PBEsol run on η-AuSn4 (Ccce), +0.8% biaxial strain in the (010) plane finished: electronic DOS in a window of about ±0.2 eV centered on the Fermi energy = 0.452 states/eV per atom, energy relative to the unstrained structure = 0.577 meV per atom, ⟨σ_∥⟩ (tension positive) = 0.548 GPa
optB86b-vdW run on full-Heusler TiRh2Mn finished: electronic DOS in a window of about ±0.2 eV centered on the Fermi energy = 0.362 states/eV per atom, ⟨v_F⟩ = 3.530 10⁵ m/s, spin polarisation near the Fermi level = -21.70 %, maximum site-projected spin moment = 3.706 Bohr magnetons
revTPSS run on NiGe (P213) (remark: doubtful: the average over energy may be far from the value at the Fermi level itself, and can even change the other way) finished: electronic DOS in a window of about ±0.2 eV centered on the Fermi energy = 0.413 states/eV per atom
r²SCAN run on YLuCuO2 (I4mm) finished: electronic DOS in a window of about ±0.2 eV centered on the Fermi energy = 0.189 states/eV per atom
LDA run on Cr7Nb (I4/mmm) finished: electronic DOS in a window of about ±0.2 eV centered on the Fermi energy = 0.676 states/eV per atom
SG4 run on TaSiC2 (Pmn21) finished: electronic DOS in a window of about ±0.2 eV centered on the Fermi energy = 0.366 states/eV per atom
OFR2 run on Sc2TeS (P63/mmc), -1.2% biaxial strain in the (0001) plane finished: electronic DOS in a window of about ±0.2 eV centered on the Fermi energy = 0.325 states/eV per atom, energy relative to the unstrained structure = 2.724 meV per atom, ⟨σ_∥⟩ (tension positive) = -1.766 GPa
optB88-vdW run on Cu2Ni3La (P6/mmm), +1.2% biaxial strain in the (0001) plane finished: electronic DOS in a window of about ±0.2 eV centered on the Fermi energy = 0.593 states/eV per atom, energy relative to the unstrained structure = 2.879 meV per atom, ⟨σ_∥⟩ (tension positive) = 2.575 GPa
WC run on Cu2LaAsP (I4mm) finished: electronic DOS in a window of about ±0.2 eV centered on the Fermi energy = 0.333 states/eV per atom
HISS run on In3Sc2Sr (P4/mmm) finished: electronic DOS in a window of about ±0.2 eV centered on the Fermi energy = 0.472 states/eV per atom
HSE06 run on MgHfZnGa (Pmmm) finished: electronic DOS in a window of about ±0.2 eV centered on the Fermi energy = 0.264 states/eV per atom, ⟨v_F⟩ = 7.487 10⁵ m/s, G_Hill = 63.35 GPa, E_VRH = 154.5 GPa, Poisson's ratio (Hill) = 0.219, polycrystalline P-wave velocity = 4.704 km s⁻¹
HSE06 run on Al3Zn (P-6m2) finished: electronic DOS in a window of about ±0.2 eV centered on the Fermi energy = 0.320 states/eV per atom, ⟨v_F⟩ = 10.72 10⁵ m/s, G_Hill = 17.42 GPa, E_VRH = 48.49 GPa, elastic stiffness c11 = 110.9 GPa, elastic stiffness c12 = 52.61 GPa
LDA run on W5Nb2 (R-3m), +1% biaxial strain in the (0001) plane, other dimensions held finished: electronic DOS in a window of about ±0.2 eV centered on the Fermi energy = 0.405 states/eV per atom
rSCAN run on PdTe2 (P-3m1), -1% uniaxial strain along [11-20] finished: electronic DOS in a window of about ±0.2 eV centered on the Fermi energy = 0.461 states/eV per atom, ⟨v_F⟩ = 6.521 10⁵ m/s
MVS run on Ni2CoMgC (P4/mmm) finished: electronic DOS in a window of about ±0.2 eV centered on the Fermi energy = 0.701 states/eV per atom
LDA run on ZnTiSc (P4/nmm) finished: electronic DOS in a window of about ±0.2 eV centered on the Fermi energy = 0.979 states/eV per atom